Calculated properties

- Mo1 Ru2 Si1 [P4/mmm], V_Mo (q = 0), supercell of 32 atoms: DFT (PBEsol) electronic density of states near the Fermi level (within about 0.4 eV) 0.619 states/eV per atom
- Ba3 Bi4 O12 [Im-3]: DFT-LDA electronic density of states near the Fermi level (within about 0.4 eV) 0.086 states/eV per atom